[LAK on r2SCAN geometries] amorphous InGaZnO4 of low density (5.24 g/cm³), O atom (bonded to 1 Ga and 2 Zn at 1.81 to 1.95 Å), defect-free, quenched sample 6 (remark: such values missed their lab check; a learned potential made the glass; the sign means little, as η is near 1): ¹⁷O NMR quadrupolar coupling parameter C_Q = -3.69 MHz